First-principles data

When BeAl2O4 (beryllium aluminum oxide) in P63mc, no. 186 is calculated with r²SCAN, the calculated lowest direct bandgap is 7.58 eV. In experiments on BeAl2O4 (Pnma), the band gap is 9.0 eV (approximate value).